Calculated properties

1. Hf₃Sn₂S₂Se₈ in P3̄m1, neutral selenium vacancy (site 4 of 4), periodic cell with 45 atoms: r2SCAN+D3(BJ) (remark: doubtful: the moment doesn't fit the electron count, so bands are partly filled on this k-mesh) M_tot per cell 1.526 μ_B, largest single-site spin moment (m_max) 0.238 μ_B
2. InCrO2 in R-3m, Co substituting for Cr, 1 in 7: r2SCAN+rVV10 (remark: doubtful: the moment doesn't fit the electron count, so bands are partly filled on this k-mesh) M_tot per cell 21.53 μ_B, largest single-site spin moment (m_max) 2.962 μ_B